DFT results

With r2SCAN+rVV10, we obtain for monoclinic NaCuReCl<sub>6</sub> [#4] a largest atomic moment of 1.72 μB, a magnetisation of 0.00 T and a lead of parallel spins over the best other order of -10 meV per magnetic atom. Calculations on monoclinic Pb<sub>3</sub>BiRu<sub>4</sub>O<sub>13</sub> [#8] with r²SCAN yield a largest atomic moment of 1.11 μB, a magnetisation of 0.01 T and a size of the spin polarisation at Fermi level of 28 %. With r²SCAN, we obtain for hexagonal WReO<sub>6</sub> [#191] (remark: the magnetic order is undecided) a largest atomic moment of 0.14 μB, a magnetisation of 0.03 T, a size of the spin polarisation at Fermi level of 62 % and a lead of parallel spins over the best other order of 0.0 meV per magnetic atom. Calculations on tetragonal Cu2CoSiS4 [I-42m, no. 121] with r2SCAN+rVV10 yield a largest atomic moment of 2.26 μB, a magnetisation of 0.00 T and a lead of parallel spins over the best other order of -27 meV per magnetic atom. With r²SCAN, we obtain for orthorhombic Zr<sub>2</sub>Ru<sub>5</sub>Ga<sub>2</sub> [#63] (remark: the magnetic order is undecided) a largest atomic moment of 0.36 μB, a magnetisation of 0.05 T, a size of the spin polarisation at Fermi level of 42 % and a lead of parallel spins over the best other order of 0.0 meV per magnetic atom. Calculations on Mn3Ga4 [C2/m] with r²SCAN (remark: the magnetic order is undecided) yield a largest atomic moment of 3.47 μB, a magnetisation of 0.00 T and a size of the spin polarisation at Fermi level of 0.00 %. Calculations on Ba11Ga9C60 [Amm2] with r2SCAN+rVV10 (remark: the magnetic order is undecided) yield a largest atomic moment of 0.06 μB, a magnetisation of 0.01 T and a size of the spin polarisation at Fermi level of 1 %. With r²SCAN, we obtain for tetragonal CoN [#136] a largest atomic moment of 1.45 μB, a magnetisation of 0.00 T, a size of the spin polarisation at Fermi level of 0.00 % and a lead of parallel spins over the best other order of -77 meV per magnetic atom.